Calculated properties

PtCd5 [Cmmm] (on the lattice of PtAu5) was studied in r2SCAN (remark: without LO-TO splitting), where its maximum zone-center phonon frequency (no LO-TO splitting) equals 190 cm-1.